Computed values

Within r²SCAN+rVV10, monoclinic K₂Tl₂P₂S₆ (C2/m, monoclinic) is found to have a nearest neighbours (P–S) of 2.02 Å, a nearest neighbours (Tl–S) of 2.93 Å and a nearest neighbours (K–S) of 3.16 Å.
Within r²SCAN+U, orthorhombic Ac₃PuO₇ (Cmcm, orthorhombic) is found to have a nearest neighbours (Pu–O) of 2.13 Å and a nearest neighbours (Ac–O) of 2.44 Å.
orthorhombic Na₃BaAs₂ (Immm, orthorhombic) was studied in r²SCAN+rVV10, where its nearest neighbours (As–As) equals 2.47 Å, its nearest neighbours (Na–Na) equals 2.85 Å, its nearest neighbours (Na–As) equals 2.93 Å and its nearest neighbours (Ba–As) equals 3.38 Å.
NaInNpCl6 (P-31c) was studied in r²SCAN+rVV10, where its nearest neighbours (Np–Cl) equals 2.62 Å, its nearest neighbours (Na–Cl) equals 2.77 Å and its nearest neighbours (In–Cl) equals 3.10 Å.
Within r2SCAN meta-GGA, orthorhombic Sc₄CoCu₂ (Cmmm, orthorhombic) is found to have a nearest neighbours (Sc–Cu) of 2.66 Å and a nearest neighbours (Sc–Co) of 2.74 Å.
orthorhombic CsBrF₂ (Pnma, orthorhombic) was studied in r2SCAN meta-GGA, where its nearest neighbours (Br–F) equals 1.96 Å and its nearest neighbours (Cs–F) equals 3.00 Å.
Within r2SCAN meta-GGA, NbPdPtAl (P4mm) is found to have a nearest neighbours (Pd–Al) of 2.58 Å, a nearest neighbours (Pt–Al) of 2.61 Å and a nearest neighbours (Nb–Nb) of 2.87 Å.
hexagonal TiRuGe (P6̄2m, hexagonal) was studied in r2SCAN meta-GGA, where its nearest neighbours (Ru–Ge) equals 2.44 Å and its nearest neighbours (Ti–Ge) equals 2.67 Å.
Within r2SCAN meta-GGA, rhombohedral Nb₃Cr₂Mn₇ (R3̄m, rhombohedral) is found to have a nearest neighbours (Mn–Mn) of 2.41 Å, a nearest neighbours (Cr–Mn) of 2.49 Å, a nearest neighbours (Nb–Mn) of 2.87 Å and a nearest neighbours (Nb–Cr) of 2.94 Å.
Within r2SCAN meta-GGA, hexagonal V₄ZnGaN₂ (P6̄m2, hexagonal) is found to have a nearest neighbours (V–N) of 2.00 Å, a nearest neighbours (V–Ga) of 2.69 Å and a nearest neighbours (V–Zn) of 2.72 Å.
monoclinic Ac₂TiVO₆ (P2₁/c, monoclinic) was studied in r²SCAN+U, where its nearest neighbours (Ti–O) equals 1.97 Å, its nearest neighbours (V–O) equals 2.08 Å and its nearest neighbours (Ac–O) equals 2.54 Å.
Within r²SCAN+U, In2CrF5 (P-1) is found to have a nearest neighbours (Cr–F) of 1.89 Å and a nearest neighbours (In–F) of 2.36 Å.
cubic NaHg₂UCl₆ (Fm3̄m, cubic) was studied in r²SCAN+U, where its nearest neighbours (U–Cl) equals 2.54 Å, its nearest neighbours (Na–Cl) equals 2.87 Å and its nearest neighbours (Hg–Cl) equals 3.83 Å.
cubic TaMnRu₂ (Fm3̄m, cubic) was studied in r2SCAN meta-GGA, where its nearest neighbours (Mn–Ru) equals 2.68 Å and its nearest neighbours (Ta–Ru) equals 2.68 Å.
Within r2SCAN meta-GGA, tetragonal BaYTl₂ (P4/mmm, tetragonal) is found to have a nearest neighbours (Y–Tl) of 3.28 Å and a nearest neighbours (Ba–Tl) of 3.68 Å.
tetragonal RhPu₂N₂ (I4/mmm, tetragonal) was studied in r2SCAN meta-GGA, where its nearest neighbours (Rh–N) equals 2.09 Å and its nearest neighbours (Pu–N) equals 2.31 Å.
tetragonal NbNi₂Zn (P4/mmm, tetragonal) was studied in r2SCAN meta-GGA, where its nearest neighbours (Ni–Zn) equals 2.48 Å and its nearest neighbours (Nb–Ni) equals 2.69 Å.
orthorhombic BNH₃F₃ (Pbca, orthorhombic) was studied in r²SCAN+rVV10, where its nearest neighbours (N–H) equals 1.02 Å and its nearest neighbours (B–F) equals 1.39 Å.
Within r2SCAN meta-GGA, FeNi4Al (C2/m) is found to have a nearest neighbours (Fe–Ni) of 2.45 Å, a nearest neighbours (Ni–Al) of 2.46 Å and a nearest neighbours (Ni–Ni) of 2.46 Å.
Within r²SCAN+U, monoclinic CaMoF₆ (C2/m, monoclinic) is found to have a nearest neighbours (Mo–F) of 1.94 Å and a nearest neighbours (Ca–F) of 2.21 Å.
orthorhombic Ca₂RhIrGe₄ (Amm2, orthorhombic) was studied in r2SCAN meta-GGA, where its nearest neighbours (Rh–Ge) equals 2.53 Å, its nearest neighbours (Ir–Ge) equals 2.55 Å, its nearest neighbours (Ca–Ir) equals 2.96 Å and its nearest neighbours (Ca–Rh) equals 2.96 Å.
Within r2SCAN meta-GGA, orthorhombic HfNi₅Pt₆ (Cmmm, orthorhombic) is found to have a nearest neighbours (Ni–Pt) of 2.58 Å and a nearest neighbours (Hf–Pt) of 2.71 Å.
tetragonal Na₂WS₄ (I4̄2m, tetragonal) was studied in r²SCAN+rVV10, where its nearest neighbours (W–S) equals 2.20 Å and its nearest neighbours (Na–S) equals 2.86 Å.
tetragonal CaTeSe₂ (P4/mmm, tetragonal) was studied in r²SCAN+rVV10, where its nearest neighbours (Ca–Se) equals 2.98 Å and its nearest neighbours (Te–Se) equals 2.98 Å.